Calculated properties

compound, symmetry, system, theory, remark, result
Si(111) covered by 1 ML F (one per top Si atom), -, "etch step (*Si)3Si• + COF2(g) → (*Si)3SiF + COF(g) (the dangling bond taking F from COF2), in-plane supercell area: 1.15 nm2", transition-state theory on RPBE//r²SCAN+rVV10, r2SCAN+rVV10 missed its lab check on barriers; semilocal DFT tends to lower or remove radicals' barriers, "log10 of the rate per vacant site in s⁻¹ for barrier crossing from the gas phase, 1 Torr and 25 °C -15.3; log10 of the rate per vacant site in s⁻¹ for barrier crossing from the gas phase, 1 Torr and 250 °C -7.4; log10 of the rate per vacant site in s⁻¹ for barrier crossing from the gas phase, 1 Torr and 600 °C -2.9"
an O vacancy near the interface of amorphous ZrO2 on amorphous Al2O3, -, "4.2 Å into the amorphous Al2O3 from interface 2, at a site bonded to 3 Al", HISS, one site in one model; shallow levels aren't counted; includes a wider rearrangement of the stack; a lower structure may be missing, "q(EF = E_VBM), a-ZrO2 2 e; thermodynamically stable charge state for EF at the a-ZrO2 CBM 0.00 e"
interstitial O in amorphous In-Ga-Zn-O with an In:Ga:Zn atomic ratio of 5:1:3, -, "at a site where it rests at charge 0 as a peroxide ion, with O bonded to Zn at 2.02 Å, Zn at 2.10 Å, In at 2.23 Å, and O bonded to Zn at 2.00 Å, In at 2.31 Å", HSE, "a learned potential made the glass; not checked against measurements, and a related check on crystals missed; a single hole may be bound too weakly; one site in one model", effective correlation energy U_eff -0.34 eV
electron-induced dipolar dissociation of gaseous Pd(O2CH)2 into Pd(O2CH)⁺ and O2CH⁻, -, -, B2GP-PLYP-D3(BJ)//ωB97X-D3(BJ), not checked against measurements; spin-contaminated, thermochemical threshold Eth(0 K) 9.05 eV
palladium monosilicide, Pnma, 0.2 at.% Pd-rich, RPBE + transition-state theory with r²SCAN vibrations, the same calculation in r2SCAN missed its lab check on diffusion in compounds; a lower path may exist, "Arrhenius activation energy of the a-axis mass-transport diffusion coefficient of complete formula units (not a tracer coefficient) at 300 °C 1.27 eV; log10 Da of whole formula units (Da in cm²/s, net transport along a, not tracer) at 100 °C -23.3; log10 Da of whole formula units (Da in cm²/s, net transport along a, not tracer) at 300 °C -17.2; log10 Da of whole formula units (Da in cm²/s, net transport along a, not tracer) at 400 °C -15.6"
gas-phase reaction Co(acac)(C4H6) → Co(C4H6) + acac, -, "C4H6: butadiene, acac: acetylacetonato", a collision-limit estimate on PBE0-D3(BJ), not checked against measurements; a ground state's spin is unsure, log10 of an upper bound on the high-pressure rate constant in s⁻¹ at 200 °C -25.2; log10 of an upper bound on the high-pressure rate constant in s⁻¹ at 300 °C -17.2; log10 of an upper bound on the high-pressure rate constant in s⁻¹ at 400 °C -11.6
NH3 adsorbate on a hydroxylated Y2O3(111) surface (bixbyite structure) with a bridging OH coverage of 3.1 per nm², -, "adsorbed as the whole molecule, 0.52 per square nanometre", rev-vdW-DF2//r²SCAN+rVV10, not checked against measurements; a bond of the surface opens, binding energy to the surface (negative if bound) -0.79 eV
additional F atom in a-Ti42Si8N50, -, "in one cell, at the highest saddle of the easiest endless path, with nearby atoms Ti 1.97, Ti 2.01, N 2.15, N 2.25 Å away", r²SCAN, a learned potential made the glass, net Bader charge of the fluorine atom -0.77 e; F partial volume (approx.) 11.3 Å3; change in the cell's magnetic moment on adding F 1.53 μB; max. displacement u_max of the host atoms (reached by N) 0.56 Å
HfO2, P21/c, "(001) surface, baddeleyite structure, axes a < b < c, β = 100°, 15.6 Å slab, cut between atomic planes 0.21 Å apart, with O outermost on both sides, reconstructed in a cell of 5.11 × 10.36 Å, on one of the slab's two faces, for the outermost O atom", r²SCAN, -, q_Bader -1.21 e; d_min(O-Hf) 1.93 Å
α-cristobalite SiO2(101) with 4.9 Si-CH3 per nm², -, "etch step (*O)3Si(CH3) + HCl(g) → (*O)3SiCl + CH4(g) (HCl replacing CH3), lateral cell size: 1.63 nm²", HSE06-D3(BJ)//r²SCAN+rVV10, not checked against measurements, energy of adsorption before reaction (negative = favourable) -0.34 eV; energy of reaction for infinitely separated reactants and products -1.07 eV; energy of reaction from infinitely separated reactants to surface-bound products prior to desorption -1.16 eV; desorption energy of the gas-phase product 0.09 eV
the reaction CpH* → (Cp)* + H* on Ru/Si-terminated CsCl-type RuSi(110), -, -, rev-vdW-DF2, this method missed its lab check, energy barrier for the surface reaction from the adsorbed initial state 1.06 eV; apparent activation energy relative to the gas-phase reactant -0.35 eV
"initially bare Au(100), after adsorbing 8.9 Br per nm²", -, 1.34 nm² cell, r²SCAN+rVV10, "a rebuilt layer, which a real surface needn't reach", "mean QTAIM (Bader) atomic charge in the starting surface, surface Au subsequently bonded to 1 added Br -0.03 e; mean Bader charge of surface Au bonded to 1 added Br, after modification 0.10 e; initial mean bond distance to back-bonded Au neighbours, intact bonds, for surface Au that takes up 1 added Br 2.892 Å; mean bond distance from surface Au carrying 1 added Br to its back-bonded Au neighbors, intact bonds, after modification 2.890 Å"